According to r2SCAN meta-GGA, CaSiTeO$_6$ (space group #182) has a formation enthalpy of -2.30 eV/atom.
At the phonons alone in PBEsol, at 300 K level, Dy$_2$CuAg (space group #225) shows an electronic mean free path ℓ at T = 300 K of 6.8 nm.
According to r2SCAN+rVV10, K$_3$MgBiCN$_2$ (space group #156) has a formation enthalpy of -0.54 eV/atom.
At the r2SCAN+rVV10 level, the (001) surface plane of PbSn$_3$O$_8$ (space group #10) shows a surface energy σ of 1.54 J/m².
According to r2SCAN+rVV10, Hg2In4O2SeS4Cl2 (space group P1) has a cell volume per atom of 23.9 Å^3/atom.
According to r2SCAN's bands fitted to HSE06's (with spin-orbit coupling), TlCuS (space group #129) (temperature: 900, bands: hse06, carriers: electrons, doping: 19) has a HSE06+SOC band gap of the bands used of 0.67 eV.
At the r2SCAN meta-GGA level, Ti2Co2Ir2BeZn (space group R-3m) shows a largest site-resolved magnetic moment of 0.80 μB, a μ_0M_s of 0.00 T, an absolute spin polarisation at the Fermi level of 0.00 % and an energy of the lowest non-ferromagnetic order relative to the ferromagnetic state of -13 meV per magnetic atom.
At the r2SCAN+rVV10 level, Pt$_4$Ge$_3$Sb$_2$Te$_3$ (space group #1) shows a bulk modulus of 124 GPa.
At the HSE06 hybrid DFT level, Sr$_3$TeO$_6$ (space group #2) shows a calculated minimum vertical gap between the valence and conduction bands of 5.19 eV, a density of 5.53 g/cm^3 and an energy above the lowest-energy combination of other phases of 10 meV/atom.
According to DFT (PBEsol), the (310) surface of AgCd4O4 (space group I4/m) (remark: perhaps lowered by a distortion) has a surface energy σ of 0.55 J/m².
According to r2SCAN+D4, ThTe$_5$ (space group #63) has a density of 6.16 g/cm^3 and a Fermi-level density of states of 0.026 per eV per atom.
At the r2SCAN meta-GGA level, cation-ordered orthorhombic ZnTiN$_2$ shows a density of 4.90 g/cm^3, an energy above the lowest-energy combination of other phases of -57 meV/atom and an atomisation energy per atom of 4.99 eV/atom.
According to r2SCAN+DMFT at 600 K with no U on the anions, paramagnetic, at long wavelengths, MgVO$_3$ (space group #63) has a long-wavelength refractive index from DMFT of 1.90.
At the r2SCAN meta-GGA level, Y$_5$Si$_3$O$_{12}$N (space group #11) shows a formation enthalpy of -3.45 eV/atom.
According to r2SCAN meta-GGA, the (11-26) surface plane of CoAl$_3$ (space group #194) (no spin) has a surface energy σ of 1.61 J/m².
According to r2SCAN with independent particles and G0W0's gap, where absorption reaches 1 per μm, LiLuMg$_{18}$Se$_{16}$S$_4$ (space group #83) (remark: by direct transitions alone, 1.12 eV above the indirect gap) has a photon energy at which the absorption coefficient reaches 1 μm⁻¹ of 4.73 eV.
At the HSE06, intrinsic part, bands filled at 300 K level, Ir$_2$WO$_6$ (space group #136) shows an intrinsic spin Hall conductivity calculated with HSE06 of 24 ħ/e S/cm and a HSE06 intrinsic SHC for a spin current polarized along its flow direction of 0 ħ/e S/cm.
According to r2SCAN+rVV10, Ba$_4$As$_3$ (space group #220) has a largest site-resolved magnetic moment of 0.08 μB, a μ_0M_s of 0.02 T and an absolute spin polarisation at the Fermi level of 20 %.
According to r2SCAN+rVV10, TiNbS$_4$ (space group #164) has a cell volume per atom of 19.3 Å^3/atom.
At the r2SCAN meta-GGA level, Sc2OsB2 (space group Cmmm) shows a magnetic moment per atom of 0.00 μ_B/atom.
At the r2SCAN+U level, Ag2Ni2(TeO3)3 (space group R3) shows a cell volume per atom of 14.4 Å^3/atom.
At the r2SCAN+U level, Ca$_2$VO$_4$ (space group #55) shows a cell volume per atom of 11.9 Å^3/atom.
At the DFT (PBEsol) level, ScTi$_2$Os$_3$ (space group #123) shows a density of 13.21 g/cm^3, an energy above the lowest-energy combination of other phases of 6 meV/atom and a Fermi-level density of states of 0.39 per eV per atom.
At the DFT (PBEsol) level, CaAu$_2$ (space group #74) shows a calculated VBM–CBM gap of 0.00 eV.